First-principles data

regular C-C bond with added H near the interface of SiO2 on the polar faces of 4H-SiC (model 4), 1.1 Å from the SiO₂/4H-SiC(0001) Si-face interface (interface 1), on the 4H-SiC side / TASK (remark: one site in one model; the passivant doesn't stay bonded at the defect; the defect moves or rebonds away from this site; the same calculation in HSE06 missed its lab check) / ε(+1/0) − E_VBM, 4H-SiC: 0.96 eV / ε(0/-1) − E_VBM, 4H-SiC: 1.98 eV
extra hydrogen atom in an interstitial position near the Al₂O₃/SiC(0001) boundary (4H polytype), 2.5 Å into the 4H-SiC from interface 1, the Si face, (0001), of 4H-SiC against Al2O3, bonded to 1 C + 1 Si at charge +1, bonded to 3 Si at charge -1 / TASK (remark: one site in one model; its depth differs with its charge; the same calculation in HSE06 missed its lab check) / ε(+1/-1) − E_VBM, 4H-SiC: 1.71 eV